formula, symmetry, case, theory, remark, result
alpha-Al2O3, R-3c, "nitrogen–gallium defect pair (N_{O}–Ga_{Al}), minimum-energy configuration at every charge state", r²SCAN, not checked against measurements, "defect relaxation volume in charge state -1 at E_F = E_VBM 6.0 Å^3; relaxation volume (charge state -1, electron reservoir at the CBM) -2.0 Å^3; dE_f/dε_∥ ((001) biaxial strain, tension positive, charge state -1, E_F = E_VBM) -248 meV/%; strain sensitivity of the defect formation energy under [100] uniaxial tensile stress, signed minimum over orientations (q = -1, Fermi level at VBM) -96 meV/%; max ∂E_form/∂ε for [100] uniaxial stress, tension positive, maximum taken over orientations, charge state q = -1, ε_F = VBM -78 meV/%"
beta-Ga2O3, -, "nitrogen–hafnium defect pair (N_{O}–Hf_{Ga}), minimum-energy configuration at every charge state", DD-r2SCAN, not checked against measurements, "V_rel (q = 0) 10.7 Å^3; slope of the defect formation energy versus biaxial strain in the (001) plane (tensile positive) for charge state 0 -194 meV/%; slope of defect formation energy vs. axial tensile strain, uniaxial stress in the [100] direction, q = 0 -47 meV/%"
cubic Y2O3, -, "indium at an interstitial site (In_{i}), at the energy minimum of the migration path", r²SCAN, not checked against measurements, "defect relaxation volume in charge state +3 at E_F = E_VBM 11.4 Å^3; relaxation volume (charge state +3, electron reservoir at the CBM) 24.5 Å^3"
alpha-quartz SiO2, P3221, "C on Si's site next to interstitial K, in its lowest form at each charge", r²SCAN, not checked against measurements, V_rel (q = 0) 32.1 Å^3
wurtzite GaN, P63mc, "Fe on Ga's site next to interstitial H, in its lowest form at each charge", HSE, not checked against measurements, "defect relaxation volume in charge state +1 at E_F = E_VBM 7.3 Å^3; relaxation volume (charge state +1, electron reservoir at the CBM) 13.4 Å^3; dE_f/dε_∥ ((001) biaxial strain, tension positive, charge state +1, E_F = E_VBM) -162 meV/%; formation energy change per unit tensile strain under [100] uniaxial stress, q = +1, E_F at the valence band maximum -55 meV/%"
4H-SiC, -, "beryllium–arsenic defect pair (Be_{Si}–As_{Si}), minimum-energy configuration at every charge state", DD-r2SCAN, not checked against measurements, "defect relaxation volume in charge state -1 at E_F = E_VBM 1.0 Å^3; relaxation volume (charge state -1, electron reservoir at the CBM) 0.5 Å^3; dE_f/dε_∥ ((001) biaxial strain, tension positive, charge state -1, E_F = E_VBM) 6 meV/%; formation energy change per unit tensile strain under [100] uniaxial stress, q = -1, E_F at the valence band maximum 2 meV/%"
monoclinic HfO2, P21/c, "nickel at an interstitial site (Ni_{i}), minimum-energy configuration at every charge state", DD-r2SCAN, not checked against measurements, "V_rel (q = 0) 5.0 Å^3; slope of the defect formation energy versus biaxial strain in the (001) plane (tensile positive) for charge state 0 -116 meV/%; slope of defect formation energy vs. axial tensile strain, uniaxial stress in the [100] direction, q = 0 -17 meV/%"
MgO, Fm-3m, "lithium–lithium defect pair (Li_{Mg}–Li_{Mg}), minimum-energy configuration at every charge state", DD-r2SCAN, not checked against measurements, "defect relaxation volume in charge state -1 at E_F = E_VBM 1.0 Å^3; relaxation volume (charge state -1, electron reservoir at the CBM) -9.3 Å^3"
cubic GaAs, -, "gallium–boron defect pair (Ga_{As}–B_{Ga}), minimum-energy configuration at every charge state", r²SCAN, the spin is unsure, "V_rel (q = 0) -15.3 Å^3; minimum dE_f/dε over defect orientations for biaxial tensile strain in the (001) plane, charge state 0 35 meV/%; upper bound over defect orientations of the formation energy change per unit tensile biaxial strain in the (001) plane, defect charge 0 102 meV/%; rate of change of the formation energy with uniaxial-stress tensile strain along [110], q = 0, lowest value over orientations 8 meV/%; dE_f/dε for uniaxial stress ∥ [110] (ε > 0 in tension, q = 0, max. over orientations) 87 meV/%"
diamond cubic Si, -, "tin–selenium defect pair (Sn_{Si}–Se_{Si}), minimum-energy configuration at every charge state", DD-r2SCAN, -, "V_rel (q = 0) 14.9 Å^3; slope of the defect formation energy versus biaxial strain in the (001) plane (tensile positive) for charge state 0 -116 meV/%; rate of change of the formation energy with uniaxial-stress tensile strain along [110], q = 0, lowest value over orientations -72 meV/%; dE_f/dε for uniaxial stress ∥ [110] (ε > 0 in tension, q = 0, max. over orientations) -37 meV/%"
monoclinic ZrO2, -, "tantalum–calcium defect pair (Ta_{Zr}–Ca_{Zr}), minimum-energy configuration at every charge state", r²SCAN, not checked against measurements, "defect relaxation volume in charge state -1 at E_F = E_VBM 4.0 Å^3; relaxation volume (charge state -1, electron reservoir at the CBM) 3.8 Å^3; dE_f/dε_∥ ((001) biaxial strain, tension positive, charge state -1, E_F = E_VBM) -76 meV/%; formation energy change per unit tensile strain under [100] uniaxial stress, q = -1, E_F at the valence band maximum -55 meV/%"